First-principles data

TiV3Co2Pd2Si4 [Pm] / DFT-PBEsol / Co–neighbour distance averaged over the 4 closest atoms 2.266 angstrom / Pd–neighbour distance averaged over the 4 closest atoms 2.386 angstrom